First-principles data

Task: estimate the r2SCAN+rVV10 with HSE06 band edges result for Au on Al's site in Al4Sb3As (P-43m) (an ordered alloy, with the pure elements as reservoirs) (remark: not checked against measurements).
Answer: formation energy with the Fermi level at midgap 1.92 eV and energetically most favorable charge state, Fermi level halfway between VBM and CBM -1 e

Q: What does rev-vdW-DF2 with HSE06 band edges give for Sr(In) in monoclinic ordered In0.125Al0.875N (Cm) (ordered alloy, chemical potentials referenced to the elemental phases) (remark: not checked against measurements)?
A: The formation energy with the Fermi level at midgap is 1.66 eV and the energetically most favorable charge state, Fermi level halfway between VBM and CBM is -1 e.